Simulation summary

HSE06 predicts that monoclinic HfZr₂Ta₂O₁₁ (space group C2) (temperature: 300) has a HSE06 lattice thermal conductivity κ_lat in the c direction at room temperature from the phonon Boltzmann equation of 2.59 W/(m·K).